D023-ZrGa3 (I4/mmm) by DFT (r2SCAN) → electronic density of states at the Fermi level N(E_F) 0.21 per eV per atom
CaLa (P-3m1) by DFT (r2SCAN) → electronic density of states at the Fermi level N(E_F) 0.84 per eV per atom
Yb4As3 (I-43d) by DFT (r2SCAN) → electronic density of states at the Fermi level N(E_F) 2.10 per eV per atom
Tl3CrSb2Te6 (C2/m) by r²SCAN+rVV10 → electronic density of states at the Fermi level N(E_F) 0.029 per eV per atom
Mg6ZnIn (P-6m2) by DFT (r2SCAN) → electronic density of states at the Fermi level N(E_F) 0.33 per eV per atom
ThPdAl (P-62m) by DFT (r2SCAN) → electronic density of states at the Fermi level N(E_F) 0.45 per eV per atom
FeNi6Ag (P4/mmm) by DFT (r2SCAN) → electronic density of states at the Fermi level N(E_F) 0.76 per eV per atom
GaTh5Se4 (I4/m) by r²SCAN+rVV10 → electronic density of states at the Fermi level N(E_F) 0.59 per eV per atom